DFT-PBEsol run on tetragonal O2Si in I4/mmm, tetragonal finished: a-axis lattice constant = 9.022 Å, lattice parameter c = 5.282 Å, density = 1.856 g/cc, ⟨dNN⟩ = 1.619 Å, shortest interatomic distance involving Si = 1.617 Å; vs measured: O2Si (amorphous, fused quartz): density = 2200 kg/m³ (298 K)
DFT-PBE run on trigonal AlAs2Ga3N2 in P3m1, trigonal, under 5 GPa finished: calculated E_gap = 0.00 eV
HSE06@PBE run on orthorhombic BO4P in I222, orthorhombic, ε_[100] = -1.5%, uniaxial finished: calculated Eg^dir = 8.436 eV
DFT-PBE run on orthorhombic Ge3Si4Sn3 in Imm2, orthorhombic, +1.2% biaxial strain parallel to (100) finished: average volume per atom = 26.2 Å³ per atom